DFT results

Formula; Symmetry; Theory; Calculated band gap [eV]
MnTaSe3; No. 11; HSE; 0.00